Simulation summary

F on O's site in amorphous In-Zn oxide (In:Zn = 1:1), at an O site originally bonded to Zn at 1.93 Å, Zn at 1.95 Å, In at 2.05 Å, Zn at 2.18 Å; DD-PBE0 (remark: a learned potential made the glass; not checked against measurements; one site in one model); Fermi level, counted upwards from the conduction band minimum, at which the ion takes two electrons and parts into a neutral O vacancy and a distant ion (charge +1) 0.19 eV
Hf(HF)(NH)F2* fragmentation step giving Hf(NH)F2* + HF* on a HfN(100) slab with an Hf/N mixed termination; r2SCAN+rVV10//rev-vdW-DF2 (remark: the same calculation in rev-vdW-DF2 missed its lab check; freeing the products takes more than this barrier; no saddle, as the path falls straight to the products; a reactant or product has no intact minimum); barrier along the proposed path, relative to the adsorbed reactant 0.10 eV
clean Cu(111), surface Cu atom (bonded to 9 Cu, and to Co of the adsorbate; level with the adsorbate-free surface's top heavy atom; one of 3 alike) beside the adsorbed product of the step Co(C5H5)(CO)* → Co(C5H5)* + CO* (earlier: CoCp(CO)2 dissociates at its bond to CO), adsorption density 1.14 nm⁻²; PBEsol ΔSCF on r2SCAN+rVV10 geometries (remark: its lab check passed, but had no case like this; may be in another magnetic state; the product may have lower forms); Cu 2p3/2 core-level binding energy (CLBE, Fermi-level reference, aligned to one measured peak) 932.61 eV; Cu 2p3/2 CLS relative to the substrate component -0.20 eV
SiH2I2* → SiH2I* + I* on Si-terminated TaSi2(10-12) with 6.5 I nm⁻² preadsorbed, slab area 1.53 × 10⁻¹⁴ cm² per cell; harmonic transition-state theory on r2SCAN+rVV10//rev-vdW-DF2 (remark: the same calculation in rev-vdW-DF2 missed its lab check on clean surfaces' barriers; the surface itself rearranges; an adsorbed state may be short-lived; it may split as it lands; the barrier may be far too high, as the path may not begin at the reactant's lowest pose; the layer rearranges into a higher form than its reference, and a lower one may exist; the search may have missed a lower arrangement of the layer); log10(k_1/s⁻¹), forward step, T = 200 °C -15.4; log10(k_1/s⁻¹), forward step, T = 300 °C -10.6; log10(k_1/s⁻¹), forward step, T = 400 °C -7.3
bare anatase TiO2(101), Si atom (bonded to H and 3 N) of intact adsorbed SiH(NMe2)3, coverage 0.86 per nm²; HSE06 ΔSCF on r2SCAN+rVV10 geometries (remark: its lab check passed, but had no case like this; at best metastable, as a reacted form is lower); Si 2p3/2 binding energy (referenced to the vacuum level of the adsorbate-free surface, calibrated to one measured line) 107.34 eV
a-Al2O3 functionalized with OH at 7.2 groups/nm², surface Al atom (bonded to 5 O; 3.6 Å below the adsorbate-free surface's top heavy atom) beside intact adsorbed Ti(OiPr)4, adsorption density 0.45 nm⁻²; r2SCAN ΔSCF on r2SCAN+rVV10 geometries (remark: its lab check passed, but had no case like this; one small patch, and a learned potential made the glass; the surface is metastable, as it has a lower form; its calibration, in a metal, may not carry over; a bond of the surface opens); Al 2p3/2 binding energy (referenced to the vacuum level of the adsorbate-free surface, calibrated to one measured line) 79.31 eV
reaction Mo((CH3)3CN)2(N(CH3)2)2* → Mo((CH3)3CN)2(N(CH3)2)* + N(CH3)2* on Si-terminated tetragonal MoSi2(112) precovered with 3.6 I per nm², slab area 1.65 × 10⁻¹⁴ cm² per cell; rev-vdW-DF2 (remark: this method missed its lab check on clean surfaces' barriers; any barrier to entering the layer is left out; no saddle was found on the path); maximum energy along the proposed reaction path, relative to the gas-phase reactant -1.68 eV
monoclinic ZrO2 (P21/c, monoclinic), substitutional tantalum on the zirconium site, charge 0, spin 1/2, about C1 symmetry, nucleus: O with 1 Ta at 2.05 Å and 2 Zr at 2.05 to 2.17 Å, 2.05 Å from the atom with the most spin; hybrid DFT (HSE06); smallest-magnitude principal value of the ¹⁷O hyperfine tensor -1.48 MHz; ¹⁷O HFC principal value A_ii (second largest in magnitude) 6.02 MHz; ¹⁷O A-tensor eigenvalue of largest magnitude 6.55 MHz; core-polarization contribution to the ¹⁷O isotropic hyperfine coupling constant 0.22 MHz
free-standing La2O3 (10-11) thin film of 6 cation layers (hexagonal, P-3m1), orientation referred to a 3.9 Å × 3.9 Å × 6.1 Å cell, 2×1 periodic cell, after adsorption of 3 HF per 55 Å² on each face; r2SCAN+rVV10 (remark: not checked against measurements); average surface M–F_2c bond length 2.42 angstrom; ⟨q_Bader⟩ of surface F_2c -0.82 e; average surface M–F_4c bond length 2.63 angstrom; ⟨q_Bader⟩ of surface F_4c -0.84 e; average surface M–O_3c bond length 2.28 angstrom; ⟨q_Bader⟩ of surface O_3c -1.32 e
isolated slab with 6 metal-atom layers built from bulk P42/nmc HfO2 in the (110) orientation, hkl in the 3.6 × 3.6 × 5.2 Å cell setting, 1 NH3/26 Å² adsorbed on each face; r2SCAN on r2SCAN+rVV10 geometries (remark: not checked against measurements; it may have no barrier to the lower form; sensitive to the arrangement of H; only metastable); magnitude of the vacuum-level offset between the two faces 0.02 eV
rhombohedral Bi2Te3, substitutional barium on the bismuth site; r2SCAN+rVV10 with HSE06 band edges (remark: this method missed its lab check); highest stable charge state 0.00 e; minimum stable charge state -1 e
reaction Al(C2H5)(EtCp)* → Al(EtCp)* + C2H5* on Al-terminated NiAl(100); optB88-vdW//rev-vdW-DF2 (remark: the same calculation in rev-vdW-DF2 missed its lab check; an adsorbate's ring lies on the surface, and has nearly left its metal; the saddle is mainly another motion than the bond's breaking); energy barrier for the surface reaction from the adsorbed initial state 0.67 eV
Ga replacing Hf near the interface of an amorphous HfO2 layer on amorphous InGa3Zn2O8, 6-coordinated site (all O) in amorphous HfO2, 1.9 Å away from interface 1; hybrid DFT (HSE06) (remark: one site in one model; a metastable level; this method missed its lab check); (0/-1) charge transition level above the VBM of amorphous InGa3Zn2O8 1.53 eV; E_c − E(0/-1), amorphous InGa3Zn2O8 1.33 eV; (0/-1) charge transition level above the VBM of amorphous HfO2 0.98 eV; E_c − E(0/-1), amorphous HfO2 4.57 eV
AlN(0001) with 75% F coverage relative to the top-layer Al sites, C atom (bonded to 2 H, C and S) of intact adsorbed EtSH, adsorption density 1.00 nm⁻²; r2SCAN on r2SCAN+rVV10 geometries (remark: the slab has an unscreened polarization field; a bond of the surface opens); ground-state partial charge on C from Bader analysis -0.04 e; Bader charge on C in the core-hole state, including the charge of the hole -1.05 e; Bader electron gain ΔN of the adsorbate in response to core ionization (overestimates the transferred charge) 0.18
HfO2 (polar orthorhombic Pca2₁) doped with Ag on 6.25% of the cation sublattice and charge-balanced by vacancies on 4.69% of O sites, 0 GPa, Hf30Ag2O61 quasirandom supercell, single configuration; hybrid DFT (HSE06); mean static relative permittivity at constant strain 22.5; static dielectric constant for E ∥ a (long axis), clamped cell 19.7; ε_b at fixed strain (static) 21.8; polar-axis (c) static dielectric constant, strain-clamped 25.9
an O vacancy in amorphous InGaZnO4 of low density (4.75 g/cm³), 27 sampled sites that can trap electrons, Fermi level at the conduction band minimum; HSE06 (relaxed in HSE06) (remark: a learned potential made the glass; not checked against measurements); share of sites most stable in charge state 0 81 %; share of sites most stable in charge state +2 19 %
gaseous SnF4(OH2), name: aquatetrafluorotin; binary-encounter-Bethe (BEB) theory on G0W0 levels//ωB97X-D3(BJ) (remark: not checked against measurements); total electron impact ionisation cross-section at 200 eV 9.01 Å²; total electron impact ionisation cross-section at 500 eV 5.88 Å²; total electron impact ionisation cross-section at 1000 eV 3.73 Å²
magnesium and tungsten co-doped HfO2, monoclinic P21/c polymorph, 6.25% and 6.25% of cation sites respectively, 0 GPa, Hf28Mg2W2O64 quasirandom supercell, single configuration; hybrid DFT (HSE06); mean static relative permittivity at constant strain 18.3; minimum principal static dielectric constant (clamped, constant strain) 15.0; intermediate principal static dielectric constant at constant strain 19.1; maximum principal value of the clamped static dielectric tensor (constant strain) 20.7
O vacancy in amorphous In–Ga–O with a cation ratio In:Ga of 2:1, 180-atom model no. 2, E_F = E_CBM, chemical potential from ½O2; DFT (r2SCAN) (remark: a learned potential made the glass; not checked against measurements; the neutral vacancy may ionise in a larger cell); formation energy of the most favorable site in the 0 charge state 2.89 eV
amorphous In-Ga-Zn-O (In:Ga:Zn = 2:3:1), In atom (bonded to 6 O; 3.98 Å from the defect) at an O vacancy with one H 4.2 Å away (charge -1; as H on metal; the missing O was bonded to 2 In and 2 Ga; the metals nearest to the vacant site are In at 1.6 Å, Zn at 1.8 Å, Ga at 1.9 Å, Ga at 3.1 Å and Ga at 3.6 Å); DFT (r2SCAN) (remark: not checked against measurements; a learned potential made the glass; it may ionize in a larger cell; metals trap two of the electrons, and in HSE06 such forms are almost never as stable as charge +1; without the cell's charged background, about 0.2 eV higher per unit of positive charge; with the core hole its sign may differ); initial-state contribution to the In 1s binding energy shift from the average over In atoms in the defect-free film 0.12 eV; In 1s BE shift (initial state only, same atom, defective minus pristine) 0.03 eV
bare Ru(0001), F atom (bonded to Ti) of intact adsorbed TiF4, coverage 0.99 per nm²; r2SCAN ΔSCF on r2SCAN+rVV10 geometries (remark: not checked against measurements); F 1s binding energy shift relative to F bonded to Ti in gas-phase TiF4 (work function of the adsorbate-free surface added) -3.91 eV; F 1s BE shift, initial-state part (adsorbate-free surface WF added, reference: F bonded to Ti in gas-phase TiF4) -1.30 eV; electronic relaxation part of the work-function-corrected fluorine 1s XPS shift vs. F attached to Ti in TiF4 vapour (Φ of the adsorbate-free surface added) -2.61 eV
β-SiC, substitutional iron on the silicon site, q = +2, 2 unpaired spins, without phonon-carrier scattering; PBEsol (partly with r2SCAN force constants) + T-matrix and Boltzmann transport (remark: the same calculation in r2SCAN missed its lab check on dopants that give free carriers; the defect's scattering is probably a little low; leaves out scattering by the defect's spin or reorientation; may not be converged in the phonon mesh; from a small supercell, whose images affect the defect strongly); critical defect concentration for a 10% drop in κ_L at 300 K 6e+18 cm^-3; critical defect concentration for a 50% drop in κ_L at 300 K 1e+20 cm^-3
gaseous RhCl3(CO)2; ωB97M-V//ωB97X-D3(BJ); multiplicity of the electronic ground state 1
amorphous SiO2 with 4.1 OH per nm², etch step (*O)2Si(OH)2 + HF(g) + NH3(g) → (*O)SiF(OH)2 + *OH + NH3(g) (HF breaking the Si-O back bond, with NH3 as the proton's relay), at a site where one Si atom starts bonded to O at 1.60, O at 1.63, O at 1.64, O at 1.64 Å, 1.45 nm² cell; rev-vdW-DF2//r2SCAN+rVV10 (remark: r2SCAN+rVV10 missed its lab check on barriers; a better way to the gas may need less; a higher saddle may lie on the way; one patch of a glass that a learned potential made; one site of one small amorphous model; the saddle covers only a later part of the step; the surface is metastable, as it has a lower form); E_a,overall (largest rise from any state to a later one, incl. desorption) 1.35 eV